DFT results

- RbCu<sub>4</sub>Se<sub>3</sub> (P4/mmm), Au-for-Cu substitution (AuCu), sublattice concentration 1/16: r²SCAN+SOC density of states N(E) averaged over approximately E<sub>F</sub> ± 0.4 eV 0.487 states/eV per atom
- Ti4SnSiN2 (P-6m2), P substituting for N, 1 in 8: vdW-DF3-opt1 density of states N(E) averaged over approximately E<sub>F</sub> ± 0.4 eV 0.618 states/eV per atom
- Mg<sub>2</sub>YPd<sub>5</sub> (I4/mmm), neutral N interstitial defect (N<sub>i</sub>), 32 atoms per supercell, pure elements as reference: PET-OMat-S (machine-learned potential) formation enthalpy 1.2 eV
- ScSb<sub>3</sub>Se<sub>6</sub> (P1), neutral Sc-on-Sb antisite (ScSb) (site 3 of 3), 30 atoms per supercell, pure elements as reference: rVV10 formation enthalpy -3.4 eV
- (110)-oriented MgScNiCu surface (F-43m), t<sub>film</sub> = 6.6 Å: DFT-HSE06 (remark: doubtful: it includes the strain energy of another functional's geometry) E<sub>surf</sub> 1.3 J m-2
- (110)-oriented Ti<sub>3</sub>PN surface (Cmcm), t<sub>film</sub> = 12.1 Å: DFT-HSE06 calculated band-gap energy 0.0 eV
- (110)-oriented Sr<sub>3</sub>BeN<sub>2</sub>O surface (P4/mmm), t<sub>film</sub> = 5.3 Å: DFT-r2SCAN E<sub>surf</sub> 0.6 J m-2
- ordered GaSe<sub>0.75</sub>S<sub>0.25</sub> (P-6m2), Cd-for-Ga substitution (CdGa) (site 2 of 4), with 12.5% cadmium: MVS (remark: doubtful) cell spin magnetic moment 0.247 μ_B, maximum site-projected spin moment 0.058 μ_B